r²SCAN+rVV10 gives the reaction SiH2Cl2(g) → SiHCl2* + H* (dissociative adsorption) at the two atoms of one dimer (bare Ge and bare Ge) on clean Ge-terminated Si(001)-(2×1) (periodic surface cell, 2.36 nm²) a ZPE(TS) − ZPE(adsorbed state) of -0.04 eV, a ΔE_ZPE of the TS with respect to the separated reactants of -0.02 eV, a ΔZPE_ads before reaction of 0.01 eV and a ZPE(product) − ZPE(separated reactants) of 0.01 eV.

r²SCAN+rVV10 predicts that adsorbed In cluster of size n = 4 on Mo(110) (lowest-energy flat-lying configuration) has a closest In···In contact within the cluster of 3.02 Å, a minimum distance to surface Mo atoms of 2.78 Å, a net atomic charge summed over the cluster, Bader method of -0.11 e, a μ_spin(cluster), Hirshfeld of 0.0 μ_B and an energy to detach the cluster from the support with its shape held frozen (positive if bound) of 9.27 eV.

LAK on r²SCAN geometries gives a Zn atom (bonded to 4 O; 3.93 Å from the defect) at an O vacancy holding two H (charge 0; as two H on metals; the missing O was bonded to 2 In and 1 Ga; nearest metals Ga at 1.9 Å, In at 2.3 Å, In at 2.3 Å, In at 3.5 Å and Zn at 4.0 Å) in InGaZnO4 (amorphous, low density, 4.75 g/cm³) (remark: such values missed their lab check; a learned potential made the glass) a ⁶⁷Zn NQCC (C_Q) of 28.3 MHz.

LDA predicts that Pca2₁ ZrO2 ((001) film, ε_biax = 0%, homogeneous ferroelectric switching, layer-swapping path (polar to spacer, spacer to polar)) (remark: the same calculation in r2SCAN+rVV10 missed its lab check; real films switch at far lower fields) has a forward-switching intrinsic Ec, from the steepest gradient of the energy–polarization path of 11.1 MV/cm and an intrinsic coercive field from the maximum slope of the switching path, backward of 11.0 MV/cm.

PBE0-D3(BJ)//ωB97X-D3(BJ) gives the gas-phase ion-pair formation e⁻ + InH(OEt) → In(OEt)⁺ + H⁻ + e⁻ (remark: not checked against measurements) a thermochemical threshold at 0 K of 8.36 eV.

rev-vdW-DF2 predicts that an ordered monolayer of the alcohol C18H38O (R-OH → RO* + H*, R = octadecyl, H* on a surface anion) on bare α-Al2O3(0001) slab (surface density 3.41 molecules per nm², 2 in each cell) (remark: this kind of calculation missed its lab check) has a molecular layer thickness, taken as the vertical distance from the uncoated surface's top atom to the layer's top atom, H not counted of 15.1 Å.

r²SCAN+rVV10 on rescaled PBEsol geometries predicts that the crystal surface cut parallel to the (4 4 -1) plane of nickel monoaluminide (NiAl) (Pm-3m) (unreconstructed stepped surface with (110) terraces, edge termination ranked second in stability by PBEsol at midpoint chemical potentials, minimum coordination number 7 (on Ni), Al-deficient by 0.5 atoms per period vs. bulk and terraces) (remark: not checked against measurements) has a surface energy σ (chemical potentials midway between the pure elements' limits) of 2.31 J/m2.

r²SCAN+rVV10 gives a freestanding (111)-oriented HfO2 thin film 5 cation layers thick, cut from the ferroelectric orthorhombic Pca2_1 phase (polarized along c, with Cl⁻ and H⁺ adsorbed on the positive and negative surfaces respectively, each at a coverage of 1 per 45 Å²) (remark: not checked against measurements) an average net cation charge from Bader analysis in cation layer 1, counted from the face with positive bound charge of 2.63 e, an average net cation charge from Bader analysis in cation layer 2, counted from the face with positive bound charge of 2.66 e, an average net cation charge from Bader analysis in cation layer 3, counted from the face with positive bound charge of 2.66 e, an average net cation charge from Bader analysis in cation layer 4, counted from the face with positive bound charge of 2.67 e and an average net cation charge from Bader analysis in cation layer 5, counted from the face with positive bound charge of 2.64 e.

harmonic transition-state theory on r²SCAN+rVV10//rev-vdW-DF2 predicts that the decomposition of surface-bound CHCH(CH)O to surface-bound CHCH(C)O and hydrogen adatom on Ir(211) (remark: the same calculation in rev-vdW-DF2 missed its lab check on barriers) has a base-10 logarithm of the forward reaction rate constant in s⁻¹ at 200 °C of 6.3, a base-10 logarithm of the forward reaction rate constant in s⁻¹ at 300 °C of 7.6, a base-10 logarithm of the forward reaction rate constant in s⁻¹ at 400 °C of 8.4 and a common logarithm of the rate constant of the back reaction in s⁻¹ per site, at 300 °C and unit coverages of 5.0.

r²SCAN gives an O atom (bonded to 3 In; 3.53 Å from the defect) at interstitial H (charge -1; as H on metal; nearest metals Zn at 1.7 Å, Zn at 1.7 Å, In at 3.0 Å, In at 3.2 Å and Ga at 3.3 Å) in amorphous In-Ga-Zn oxide (In:Ga:Zn = 3:1:2) (remark: not checked against measurements; a learned potential made the glass; the structure isn't a minimum in HSE06; usually not the lowest form at this charge; includes a lasting rearrangement of the glass; without the cell's charged background, about 0.2 eV higher per unit of positive charge; with the core hole its sign may differ) an initial-state O 1s core-level shift (CLS) from the mean O binding energy in the defect-free film of -0.45 eV and an initial-state chemical shift of the O 1s XPS binding energy from the same atom's defect-free value of 0.02 eV.

rev-vdW-DF2 gives surface-bound PH3 on PtSi (011) in the b < a < c axis setting, Si-terminated a ΔZPVE on adsorption of 0.08 eV, a q_Bader(ads) of 0.02 e, a ΔΦ upon adsorption (1 adsorbate per 1.58 nm²) of -0.71 eV and a highest harmonic vibrational frequency of the adsorbate of 2374 cm^-1.

r²SCAN+rVV10//rev-vdW-DF2 gives the reaction NH* → H* + N* on Si-terminated TiSi(210) (axes b < c < a) (remark: the same calculation in rev-vdW-DF2 missed its lab check) an activation energy (Ea) relative to the adsorbed reactant state of 1.65 eV.

LAK on r²SCAN geometries gives an In atom (bonded to 5 O; 3.66 Å from the defect) at an O vacancy holding one H (charge -1; as H on metal; the missing O was bonded to 1 In and 2 Ga; nearest metals Ga at 1.8 Å, In at 2.0 Å, Ga at 2.7 Å, Ga at 3.0 Å and Ga at 3.5 Å) in amorphous In-Ga mixed oxide with a molar In-to-Ga ratio of 3:1 (remark: such values missed their lab check, which had only other elements; a learned potential made the glass; it may ionize in a larger cell; metals trap two of the electrons, and in HSE06 such forms are almost never as stable as charge +1) a quadrupole coupling constant C_Q of ¹¹⁵In of 221 MHz.

ωB97M-V//ωB97X-D3(BJ) predicts that the NCO⁻ + Si(NCO) fragmentation channel in DEA to gaseous Si(NCO)2 (remark: not checked against measurements) has a thermochemical threshold at 0 K of 1.30 eV.

ωB97X-V gives the reactant complex of the gas-phase ligand exchange MoO2(acac)2 + AlH3 → MoH(O)2(acac) + AlH2(acac) (singlet; acac: acetylacetonate) a d(Al–O) for the bond formed by the reaction of 3.37 Å and a MBO of the Al–O bond that forms in the reaction of 0.00.

B2GP-PLYP-D3(BJ)//ωB97X-D3(BJ) gives the gas-phase DEA reaction TaClBr3 + e⁻ → TaBr3 + Cl⁻ (remark: not checked against measurements; a ground state's spin is unsure) a thermochemical threshold at 0 K of 1.07 eV.